According to ωB97M-V//ωB97X-D3(BJ), gaseous ZrCpCl (name: chloro(cyclopentadienyl)zirconium) (remark: not checked against measurements) has an ionisation energy (vertical) of 6.23 eV, a first adiabatic ionization energy of 6.21 eV and a vertical electron affinity EA_v of 0.58 eV.
According to PBE0-D3(BJ)//ωB97X-D3(BJ), gaseous Pt(CO)3 (name: tricarbonylplatinum) (remark: not checked against measurements) has an ionisation energy (vertical) of 9.40 eV, a vertical electron affinity EA_v of 1.21 eV, an adiabatic electron affinity of 1.43 eV and an anion VDE of 1.48 eV.
According to r2SCAN-D4//ωB97X-D3(BJ), gaseous Sc(SH)3 (name: tris(sulfanyl)scandium) (remark: not checked against measurements) has an ionisation energy (vertical) of 9.28 eV, a first adiabatic ionization energy of 8.78 eV, a vertical electron affinity EA_v of 1.19 eV, an adiabatic electron affinity of 1.50 eV and an anion VDE of 1.74 eV.
According to r2SCAN-D4//ωB97X-D3(BJ), gaseous VBr (name: vanadium monobromide) (remark: not checked against measurements; an electronic state is unsure; not a one-electron transition, so may not be a spectrum's first strong band) has an ionisation energy (vertical) of 7.51 eV.
According to ωB97M-V//ωB97X-D3(BJ), gaseous MoO2Cl2(OH2) (name: aquadichlorodioxomolybdenum) (remark: not checked against measurements) has an ionisation energy (vertical) of 11.50 eV, a first adiabatic ionization energy of 10.41 eV, a vertical electron affinity EA_v of 1.43 eV, an electron affinity (adiabatic, anion in loosely held pieces) of 2.83 eV and a vertical detachment energy (VDE) of the anion as a loosely bound fragment complex of 3.67 eV.
At the r2SCAN-D4//ωB97X-D3(BJ) level, gaseous CHI (name: iodomethylene) (remark: this method's mean absolute error is over its lab check's limit; a ground state's spin is unsure) shows an ionisation energy (vertical) of 8.83 eV.
At the ωB97M-V//ωB97X-D3(BJ) level, gaseous Al(NEt2) (name: (diethylamido)aluminium) shows an ionisation energy (vertical) of 7.90 eV.
According to B2GP-PLYP-D3(BJ)//ωB97X-D3(BJ), gaseous GaFBr2 (name: dibromofluorogallium) has an ionisation energy (vertical) of 11.18 eV.
At the B2GP-PLYP-D3(BJ)//ωB97X-D3(BJ) level, gaseous Ni(CO)2(py) (name: dicarbonyl(pyridine)nickel) (remark: not checked against measurements; the double hybrid and the other functionals disagree) shows an ionisation energy (vertical) of 8.46 eV and a first adiabatic ionization energy of 8.00 eV.
At the PBE0-D3(BJ)//ωB97X-D3(BJ) level, gaseous AsOBr2 (name: dibromooxoarsenic) (remark: not checked against measurements) shows an ionisation energy (vertical) of 10.10 eV, an IE_ad (rearranged cation structure) of 9.11 eV, a vertical electron affinity EA_v of 3.53 eV, an adiabatic electron affinity of 4.09 eV and an anion VDE of 4.40 eV.
According to r2SCAN-D4//ωB97X-D3(BJ), gaseous Ge(OMe)2 (name: dimethoxogermanium) (remark: not checked against measurements) has an ionisation energy (vertical) of 9.41 eV, an IE_ad (rearranged cation structure) of 8.82 eV, an adiabatic electron affinity of 0.35 eV and an anion VDE of 0.91 eV.
At the B2GP-PLYP-D3(BJ)//ωB97X-D3(BJ) level, gaseous TiF4(thf) (name: tetrafluoro(tetrahydrofuran)titanium) (remark: not checked against measurements) shows an ionisation energy (vertical) of 11.27 eV, an IE_ad (cation made up of loosely associated fragments) of 9.88 eV, a vertical electron affinity EA_v of 0.15 eV, an adiabatic electron affinity of 1.17 eV and an anion VDE of 2.13 eV.